Simulation summary

| crystal | symmetry | system | functional | remark | result |
|---|---|---|---|---|---|
| ZrMg2S4 | P4_122 | - | DFT-r2SCAN | - | C11 114 GPa; C12 39.3 GPa; C13 60.4 GPa; C33 90.8 GPa; C44 38.0 GPa; C66 16.5 GPa |
| Y2SiB3 | Fmmm | - | DFT-r2SCAN | - | V_zz(Si) -1.46 ×10²¹ V/m²; EFG asymmetry parameter η at the Si site 0.27 |
| AlNi5Te2 | I4/mmm | - | r2SCAN+rVV10 | - | cell volume per atom 16 Å3/atom |
| CeTl2O2F2 | I4/mmm | - | r2SCAN with spin–orbit coupling | - | magnitude of the valence-band spin splitting 0.00 meV; α (VB spin splitting) 0.00 eV Å; CB spin splitting 0.00 meV; conduction-band spin-splitting coefficient α 0.00 eV Å |
| ZnSr2O2IBr | I4mm | - | DFT-r2SCAN | - | r2SCAN band gap without spin-orbit coupling 2.15 eV |
| SrIn6 | P4/nbm | - | DFT-r2SCAN | - | reflectance at 450 nm 71 %; reflectance at 550 nm 70 %; reflectance at 633 nm 69 %; reflectance at 650 nm 69 % |
| Pt4La3Ge2 | C2/m | - | DFT-r2SCAN | - | n(Ge 4s) per atom summed over filled states 1.4; centre of gravity of the occupied Ge 4s states with respect to the Fermi energy -8.89 eV; n(Ge 4p) per atom summed over filled states 2.9; centre of gravity of the occupied Ge 4p states with respect to the Fermi energy -2.90 eV |
| PuCo2I8 | P-1 | - | r2SCAN+U+rVV10 | - | cell volume per atom 39 Å3/atom |
| BiMo2S2 | P21/m | - | DFT-r2SCAN | - | absorption cross section per unit volume of a small sphere in water from 400 to 700 nm 7.1 μm²/μm³; absorption cross section per unit volume of a small sphere in water from 700 to 1350 nm 4.2 μm²/μm³ |
| RhCo2W | Amm2 | - | DFT-r2SCAN | - | V_zz(Rh) 3.43 ×10²¹ V/m²; EFG asymmetry parameter η at the Rh site 0.97 |
| Pr2Ti3O8Cl2 | Pbcn | - | r2SCAN shifted to the HSE06 gap | - | refractive index n_a at 589 nm 2.12; n_b(589 nm) 2.10; refractive index n_c at 589 nm 2.14 |
| SrNiIrO6 | P312 | - | r2SCAN+U shifted to the HSE06 gap | - | n_⊥c (λ = 589 nm) 3.37; refractive index n_c at 589 nm 2.75 |
| Gd4Po3S4 | C2/m | - | r2SCAN+rVV10 | - | calculated E_g 1.4 eV |
| ordered GeTe0.75Se0.25 | P2/c | - | r2SCAN+rVV10 | - | mean Bader charge on germanium atoms 0.49 e; mean Bader charge on tellurium atoms -0.42 e; mean Bader charge on selenium atoms -0.69 e |
| PbSeCl | C2/m | - | r2SCAN+rVV10 | - | V_zz(Pb) 12.4 ×10²¹ V/m²; EFG asymmetry parameter η at the Pb site 0.43; V_zz(Se) 48.0 ×10²¹ V/m²; EFG asymmetry parameter η at the Se site 0.06; V_zz(Cl) 3.60 ×10²¹ V/m²; EFG asymmetry parameter η at the Cl site 0.70 |
| SnNiGd | Pnma | Mössbauer hyperfine parameters of 119Sn | DFT-r2SCAN | - | Sn isomer shift relative to CaSnO3 or SnO2 1.68 mm/s |
| chalcopyrite ZnGeSb2 | I-42d | - | r2SCAN+rVV10 | - | effective hole mass parallel to the ab plane 0.25 m0; hole mass parallel to the c-axis 0.22 m0 |
| FeCuKSe2 | I-4m2 | - | r2SCAN shifted to the HSE06 gap | - | calculated absorption onset energy minus bandgap 0.30 eV; direct-transition absorption onset at α = 10 × 10⁴ cm⁻¹ 2.55 eV; α_dir(589 nm) 0.00 per μm; photovoltaic efficiency limit of a 0.5 μm film from direct optical transitions 11.2 % |
| Ru4CrTi5 | P4/mmm | - | DFT-r2SCAN | - | magnetization 0.12 T; spin polarization P at the Fermi energy -50 % |
| RbI3 | Pnma | - | r2SCAN+rVV10 | - | cell volume per atom 43 Å3/atom |
| RhCo2Ta | P4/mmm | - | DFT-r2SCAN | - | plasma energy ħω_p 4.04 eV; Fermi velocity v_F (rms) 3.40 ×10⁵ m/s; interconnect figure of merit ρλ 12.4 ×10⁻¹⁶ Ω m²; ħω_p,min 3.84 eV; largest principal plasma frequency 4.14 eV; product of bulk resistivity and mean free path (ρ_0λ) along the optimal axis 11.6 ×10⁻¹⁶ Ω m² |
| Pd5ScSe | P4/mmm | - | DFT-r2SCAN | - | shortest Pd–Se bond length 2.57 Å; nearest-neighbour spacing d(Pd–Pd) 2.80 Å; shortest Sc–Pd bond length 2.80 Å |
| K2Rb2Sb2O5 | Cm | - | DFT-r2SCAN | - | m_e* 1.50 m0 |
| CaAc2H8 | Immm | - | DFT-r2SCAN | - | m_e* 0.70 m0 |
| IrLiNaCl6 | P-31c | - | DFT-HSE06 | - | calculated E_g 0.9 eV |
| Pd2MgLaSi2 | P-3m1 | - | DFT-r2SCAN | - | interband ε_2 at 3 eV 7.8; interband ε_2 at 5 eV 8.0 |
| Sn3La2 | P4/mbm | - | DFT-r2SCAN | - | n(La 5d) per atom summed over filled states 2.1; centre of gravity of the occupied La 5d states with respect to the Fermi energy -2.13 eV; n(La 4f) per atom summed over filled states 0.1; centre of gravity of the occupied La 4f states with respect to the Fermi energy -1.47 eV; n(Sn 5s) per atom summed over filled states 1.4; centre of gravity of the occupied Sn 5s states with respect to the Fermi energy -7.27 eV |
| CoErO3 perovskite | - | - | DFT-HSE06 | 4f levels left out | calculated E_g^dir 3.24 eV |
| C16H12F2N2O | P-1 | - | r2SCAN+rVV10 shifted to the HSE06 gap | - | direct-transition absorption onset at α = 1 × 10⁴ cm⁻¹ 2.96 eV; calculated absorption onset energy minus bandgap 0.07 eV; direct-transition absorption onset at α = 10 × 10⁴ cm⁻¹ 3.98 eV; α_dir(589 nm) 0.00 per μm; photovoltaic efficiency limit of a 0.5 μm film from direct optical transitions 4.1 % |
| KBiGeS3 | P21/m | - | r2SCAN+rVV10 shifted to the HSE06 gap | - | n (λ = 589 nm, E at 33° to a) 2.73; refractive index at 589 nm at 50° to the c axis 2.97; n_b(589 nm) 4.07 |
| YSc2SiC | P4/mmm | - | DFT-r2SCAN | - | width of the energy range where the principal components of Re ε differ in sign 0.00 eV; mean imaginary dielectric constant ε₂ due to interband transitions at wavelengths of 800 to 2500 nm 11 |
| RuCa2BaO5 | Immm | - | DFT-r2SCAN | - | maximum spin moment within an atomic sphere 1.08 μ_B |